DFT results

ZrTeS4, neutral Te-on-Zr antisite defect in a sheet, periodic cell with 36 atoms by DFT (LDA) -> calculated widest gap near the Fermi level 1.271 eV, calculated gap between filled and empty levels 1.271 eV
Cs3RbS2 [P-4m2], Se incorporated on the S sublattice, 1/16 substitution by MS0 (remark: doubtful: it includes the strain energy of another functional's geometry) -> substitution energy -0.08 eV
TaVO5 [Pmc2_1], neutral missing Ta atom, 28-atom supercell, elemental reference states by DFT (r2SCAN) (remark: doubtful: it includes the strain energy of another functional's geometry) -> defect formation energy 17.31 eV
CaY6Se8 [Fm-3m], S incorporated on the Se sublattice (5-fold site), x_S = 6.25% by DFT (r2SCAN) -> lattice constant a 11.48 Å, mean distance from the doped site to its 5 nearest neighbours 2.795 Å, change in volume per atom -0.686 %